Simulation summary

(101) surface of α-cristobalite SiO<sub>2</sub> with a single-silanol density of 4.9 nm⁻², etch step (*O)3Ge(OH) + HCl(g) → (*O)3GeCl + H2O(g) (HCl replacing OH; Ge in place of the reacting Si atom), periodic slab with a lateral area of 1.63 nm²
functional: HSE06-D3(BJ)//r2SCAN+rVV10
remark: r2SCAN+rVV10 missed its lab check on barriers
activation barrier (from the adsorbed state): 0.57 eV
transition-state energy (relative to the separated reactants): 0.17 eV
reverse barrier (from the adsorbed products): 0.71 eV

a-Si<sub>3</sub>N<sub>4</sub> surface bearing 4.3 NH<sub>2</sub> groups and 4.3 NH groups per nm², reaction [C4H11N]* + MoCl5 → [C4H11N]·MoCl5 at a full inhibitor layer of butylamine (bound by BuNH2 → C4H11N*; 1.7 per nm²), less one molecule per cell,, supercell area 1.16 nm², p<sub>gas</sub> = 10 Pa
functional: transition-state theory on HSE06-D3(BJ)//r2SCAN+rVV10
remark: not checked against measurements; its edge-sharing tetrahedra may be unusually reactive; its electronic state is in doubt; one patch of a glass that a learned potential made; the slab has a lower form; with estimated vibrations
log10 of the net rate per site in s⁻¹, ignoring competing reactions (250 °C): -10.7
log10 of the net rate per site in s⁻¹, ignoring competing reactions (400 °C): -6.6
log10 of the net rate per site in s⁻¹, ignoring competing reactions (550 °C): -5.7

CH<sub>3</sub> transfer from adsorbed Si(CH<sub>3</sub>)(OC(CH<sub>3</sub>)(CHC(CH<sub>3</sub>)(O))) to the Mo(110) surface leaving adsorbed SiOC(CH<sub>3</sub>)(CHC(CH<sub>3</sub>)(O))
functional: rev-vdW-DF2
remark: not checked against measurements
reaction energy (each species adsorbed separately): 0.22 eV

Sc-substituted wurtzite AlN (12.5% cation-site substitution), zero external stress, random alloy modelled by one Al<sub>42</sub>Sc<sub>6</sub>N<sub>48</sub> SQS, no domain walls
functional: r2SCAN meta-GGA
piezoelectric constant d33: 8.2 pm/V
piezoelectric constant d31: -3.2 pm/V
piezoelectric constant d15: -2.5 pm/V
piezoelectric constant d33,f of a clamped film (along c): 5.75 pm/V

free-standing (100)-cut membrane of rutile-structured SnO<sub>2</sub> (P42/mnm) comprising 6 cationic layers, 2×1 supercell, 2 HF adsorbed on each surface per 30 Å² cell
functional: one-shot HSE06 on r2SCAN+rVV10 orbitals and geometries
remark: not checked against measurements
surface energy (mean of both faces, relative to the crystal and free HF at 0 K): -0.5 J/m2
energy relative to the bulk rutile (P42/mnm) phase and free HF at 0 K: -163.6 meV per cation
energy change from the bare film (per HF taken up, negative if favorable): -1.765 eV

gas-phase ion-pair formation e⁻ + Ru(CO)4(NMe3) → Ru(CO)4⁻ + NMe3⁺ + e⁻
functional: B2GP-PLYP-D3(BJ)//ωB97X-D3(BJ)
remark: not checked against measurements
thermochemical threshold energy at 0 K: 6.92 eV

orthorhombic PdF<sub>4</sub> (palladium tetrafluoride) [No. 43]
functional: r2SCAN+rVV10//rev-vdW-DF2
remark: not checked against measurements; counts from a falsely ferromagnetic state of an element
harmonic enthalpy of formation at 298 K (from solid Pd and F2 gas at 1 bar): -1.375 eV/atom

amorphous In-Ga oxide (In:Ga = 3:1), O vacancy (charge +1; the missing O was bonded to 2 In and 1 Ga; nearest metals Ga at 1.8 Å, In at 2.1 Å, In at 2.7 Å, In at 2.9 Å and In at 3.7 Å)
functional: LAK on r2SCAN geometries
remark: not checked against measurements; a learned potential made the glass; this form is never the stable one in HSE06
standard deviation of the whole ESR pattern from In, Ga and H hyperfine splittings: 78.9 mT
standard deviation of the whole ESR pattern from In, Ga and H hyperfine splittings (without the nucleus that adds most): 28.9 mT
participation ratio of the spin (as a share of a cell of about 180 atoms): 0.039

the aqueous equilibrium [Fe(H2O)6]³⁺ + C2H2O2S²⁻ ⇌ [Fe(C2H2O2S)(H2O)4]⁺ + 2 H2O, ligand, in any protonation state: thioglycolate
functional: ωB97M-V/C-PCM//B3LYP-D4 with no outer waters
remark: the same calculation in ωB97M-V/SMD missed its lab check; a ligand is largely a radical, so the oxidation state is only formal
log10 of the binding constant at 25 °C: 50.2

gaseous MoO(OH)2, name: dihydroxooxomolybdenum
functional: B2GP-PLYP-D3(BJ)//ωB97X-D3(BJ)
remark: the singlet is spin-contaminated, so the true gap may differ much; a ground state's spin is unsure
electronic energy of the singlet relative to the triplet: 0.12 eV

amorphous In-Ga-Zn oxide (In:Ga:Zn = 1:1:4), O atom (bonded to 1 In and 3 Zn at 1.99 to 2.18 Å), defect-free, quenched sample 4
functional: LAK on r2SCAN geometries
remark: such values missed their lab check; a learned potential made the glass
quadrupole coupling C_Q of ¹⁷O: -1.97 MHz

wurtzite AlN with Sc on 27.1% of the cation sites, stress-free, one quasi-random Al35Sc13N48 cell, single domain
functional: r2SCAN meta-GGA
piezoelectric constant e33: 2.16 C/m²
piezoelectric constant e31: -0.69 C/m²
piezoelectric constant e15: -0.25 C/m²
piezoelectric constant e31,f of a clamped film: -1.83 C/m²

unsupported 5-cation-layer (111) slab cleaved from ferroelectric o-ZrO<sub>2</sub> (Pca21), [001] polar axis, 1 N per 46 Å² cell replacing O on the positive side, each paired with one H⁺ added to the negative side
functional: r2SCAN+rVV10
remark: not checked against measurements; sensitive to the arrangement of H
vacuum level at the polarization's positive face minus that at its negative face: 0.41 eV
change in ionisation energy from the bare film (from the bulk band edge, mean of both faces): -0.80 eV

tetragonal (P42/nmc) ZrO2 with S on 3.12% of the anion sites, stress-free, Zr32O62S2 cell
functional: DFT-LDA
remark: not checked against measurements; the tetragonal cell is distorted, and is tetragonal only on average
mean optical permittivity: 5.76

bond scission in HfCl<sub>2</sub>* yielding HfCl* + Cl* on Si-terminated HfSi(210) (axes chosen so that b < c < a)
functional: harmonic transition-state theory on rev-vdW-DF2
remark: this method missed its lab check on barriers
log10 of the forward rate constant in s⁻¹ (200 °C): -1.1
log10 of the forward rate constant in s⁻¹ (300 °C): 1.4
log10 of the forward rate constant in s⁻¹ (400 °C): 3.2
log10 of the backward rate constant in s⁻¹ (300 °C, per site at unit coverages): 10.2

aniline adsorbed on clean Pd(111), not dissociated, surface concentration 0.95E14 cm-2
functional: vdW-DF2
remark: the same calculation in r2SCAN+rVV10 missed its lab check
adsorption energy (negative if bound): -0.93 eV

Al_Si substitution at the Σ11 (113)[1-10] STGB in CaF2-type CoSi<sub>2</sub>, solute concentration per unit boundary area: 1.07 nm⁻²
functional: LAK + Landauer transport
remark: the same calculation in r2SCAN missed its lab check on pure metals' clean boundaries; may not be converged
specific resistance added to the clean boundary's: -0.28 fΩ m²
specific resistance: 1.79 fΩ m²
mean electron reflection probability: 58.7 %
Landauer conductance per area: 0.3286 ×10¹⁵ S/m²

an isolated pair of neutral C and Rh atoms, lowest electronic state found, relative to the separate atoms
functional: scalar-relativistic MP2
remark: not checked against measurements
interaction energy (0.15 Å apart): 8895.3 eV
interaction energy (0.2 Å apart): 5251.0 eV
interaction energy (0.25 Å apart): 3321.2 eV
interaction energy (0.3 Å apart): 2174.6 eV
interaction energy (0.35 Å apart): 1474.4 eV
interaction energy (0.4 Å apart): 1035.1 eV

gas-phase dissociative ionization e⁻ + WEtF5 → WF5⁺ + C2H5 + 2 e⁻
functional: B2GP-PLYP-D3(BJ)//ωB97X-D3(BJ)
remark: not checked against measurements
thermochemical threshold energy at 0 K: 10.97 eV

oxygen interstitial defect in a-Ga-Zn-O, Ga/Zn = 2/1, at a site where it rests at charge 0 as a peroxide ion, with O bonded to Ga at 1.89 Å, Zn at 2.10 Å, and O bonded to Ga at 1.95 Å, Zn at 2.16 Å, Zn at 2.22 Å
functional: HSE06 hybrid DFT
remark: a learned potential made the glass; not checked against measurements, and a related check on crystals missed; the RPA puts such levels lower in energy; one site in one model; includes a lasting rearrangement of the glass
transition level below conduction band (0/-2): 1.71 eV

cyclic adsorbate cyclo[C(CH<sub>3</sub>)(NCH<sub>3</sub>)N(CH<sub>3</sub>)Si] on a Ru(10-11) slab
functional: r2SCAN+rVV10//rev-vdW-DF2
remark: the same calculation in rev-vdW-DF2 missed its lab check; a pose with a barely broken bond is lower; some starts fell apart, so it may be short-lived
formation energy (against CH4(g), NH3(g), SiH4(g) and H2(g)): 1.00 eV

fluorinated α-Al<sub>2</sub>O<sub>3</sub> (0001) surface with an F coverage of 10.2 nm⁻², reaction AlBr3* → Al vacancy + AlBr3(g) at a top Al atom (originally bonded to 3 F and 3 O), after surface restructuring, in a cell of 1.37 nm²
functional: rev-vdW-DF2//r2SCAN+rVV10
remark: not checked against measurements; a state may be metastable; the starting site has a lower form; the surface has many rebuilt forms, and lower ones may exist
desorption energy of the etch product: 3.72 eV

H<sub>3</sub>O⁺-assisted hydrolysis of Si(OSiH<sub>3</sub>)<sub>2</sub>Cl–OSiH<sub>3</sub> (a cluster mimicking SiO<sub>2</sub>) at the Si–O bond in water, associative pathway, 3 additional explicit waters, etchant concentration 1 mol/L
functional: ωB97M-V/C-PCM//B3LYP-D4
remark: this method missed its lab check; the change with temperature is unreliable; a lower path may exist; probably too high, as the hydronium must stay beside the bond
log10 of the Eyring rate per bond in s⁻¹ (80 °C, 1 mol/L of etchant): -6.5
log10 of the Eyring rate per bond in s⁻¹ (160 °C, 1 mol/L of etchant): -4.8

zincblende aluminum arsenide [No. 216], B<sub>As</sub>
functional: DD-RSH-CAM
emission width at 300 K (electron capture at charge -1): 0.33 eV